First-principles data

## Ba₅(AsO₄)₃S in #11
r²SCAN shifted to the HSE06 gap results
refractive index at 589 nm for light polarized along b: 1.76
RI at 589 nm (42° from the c axis): 1.82
refractive index at 589 nm for light polarized at 13° to a: 1.93

## CaCoF₅ in #15
r²SCAN+U shifted to the HSE06 gap results
refractive index at 589 nm for light polarized along c: 1.48
refractive index at 589 nm for light polarized along b: 1.49
refractive index at 589 nm normal to the bc plane: 1.59

## InAl4Sb5 in Imm2
r²SCAN+rVV10 shifted to the HSE06 gap results
a-axis refractive index at 589 nm: 3.87
refractive index at 589 nm for light polarized along b: 3.90
refractive index at 589 nm for light polarized along c: 3.89

## calcium hafnium oxide (CaHfO₃) in #127
r²SCAN shifted to the HSE06 gap results
n⊥c (λ = 589 nm): 1.98
refractive index at 589 nm for light polarized along c: 2.00

## Cs₂NpBr₂Cl₄ in #139
r²SCAN+rVV10 shifted to the HSE06 gap results
n⊥c (λ = 589 nm): 1.77
refractive index at 589 nm for light polarized along c: 1.81

## CaI₂·2H₂O in #12
r²SCAN+rVV10 shifted to the HSE06 gap results
refractive index at 589 nm for light polarized along b: 1.74
RI at 589 nm (39° from the c axis): 1.78
refractive index at 589 nm for light polarized at 47° to a: 1.87

## Li₄BeN₂ in #166
r²SCAN shifted to the HSE06 gap results
n⊥c (λ = 589 nm): 2.01
refractive index at 589 nm for light polarized along c: 2.31

## K₅PPo in #123
r²SCAN shifted to the HSE06 gap + spin-orbit coupling results
n⊥c (λ = 589 nm): 2.62
refractive index at 589 nm for light polarized along c: 2.72